Within RPBE//rev-vdW-DF2, the reaction Rh(acac)2* → Rh(CH3C(O)CC(CH3)O)(acac)* + H* on Al/Rh-terminated RhAl(110) (acac: acetylacetonate) (remark: the barrier may be far too high, as the path may not begin at the reactant's lowest pose) is found to have an activation barrier from the adsorbed reactant of 0.32 eV.

Within rev-vdW-DF2, the reaction Mo(acac)* → Mo* + acac* on Mo(321) (acac: acetylacetonate) (remark: this method missed its lab check) is found to have an activation barrier from the adsorbed reactant of 0.51 eV.

Within RPBE//rev-vdW-DF2, F–P bond cleavage in adsorbed PF, leaving F* and P*, on IrAl(110) with mixed Al/Ir termination (remark: an adsorbate has partly split; the saddle has no imaginary mode on a rigid slab; the saddle is mainly another motion than the bond's breaking) is found to have an activation barrier from the adsorbed reactant of 0.28 eV.

the reaction CH3C(CH2)OH* → CH3C(CH)OH* + H* on Rh(211) was studied in optB88-vdW//rev-vdW-DF2 (remark: the same calculation in rev-vdW-DF2 missed its lab check), where its activation barrier from the adsorbed reactant equals 0.51 eV and its energy of the transition state relative to the gas-phase reactant equals -1.28 eV.

Within optB88-vdW//rev-vdW-DF2, CH₃C(C)CH* dissociation into CH₃CCH* and C* on the Al/Co-terminated CoAl(110) surface (remark: the same calculation in rev-vdW-DF2 missed its lab check) is found to have an activation barrier from the adsorbed reactant of 0.73 eV.

Within r2SCAN+rVV10//rev-vdW-DF2, the surface reaction CH₂CHCH* → CHCHCH* + H* on the Si-terminated PtSi(011) surface (axes b < a < c) (remark: the same calculation in rev-vdW-DF2 missed its lab check; the barrier may be too low, as DFT didn't follow the whole path) is found to have an activation barrier from the adsorbed reactant of 1.66 eV.

Within rev-vdW-DF2, the reaction SiH* → H* + Si* on Si-terminated C49-TiSi2(021) (axes a < c < b) (remark: this method missed its lab check) is found to have an activation barrier from the adsorbed reactant of 0.42 eV.

the reaction Al(N(CH3)2)Br2* → AlBr2* + N(CH3)2* on Al-terminated Al3Ta(110) was studied in RPBE//rev-vdW-DF2, where its activation barrier from the adsorbed reactant equals 1.02 eV and its energy of the transition state relative to the gas-phase reactant equals -0.53 eV.

the reaction Al(Me-amd)(CH3)* → Al(CH3)* + Me-amd* on Cu(111) (Me-amd: N,N'-dimethylacetamidinate) was studied in rev-vdW-DF2 (remark: this method missed its lab check), where its activation barrier from the adsorbed reactant equals 1.05 eV.

the elementary step Hf(NH₂)Br* → Hf(NH)Br* + H* at the Hf/N-terminated (100) surface of HfN was studied in rev-vdW-DF2 (remark: this method missed its lab check; the program warned about an electronic state; the barrier may be too low, as DFT didn't follow the whole path), where its activation barrier from the adsorbed reactant equals 0.79 eV.

Rh(CH₂CHCH₂)(CH₂CCH₂)(ads) → Rh(CH₂CHCH₂)(ads) + CH₂CCH₂(ads) on RhSi(011) with Si termination, MnP structure type, axes b < a < c was studied in r2SCAN+rVV10//rev-vdW-DF2 (remark: the same calculation in rev-vdW-DF2 missed its lab check), where its activation barrier from the adsorbed reactant equals 0.91 eV.

H loss from adsorbed Mo(NH)(PF₃) to give MoN(PF₃)* and H* on β-Mo₂N(001) with Mo/N termination was studied in r2SCAN+rVV10//rev-vdW-DF2 (remark: the same calculation in rev-vdW-DF2 missed its lab check; the barrier may be far too high, as the path may not begin at the reactant's lowest pose), where its activation barrier from the adsorbed reactant equals 1.63 eV.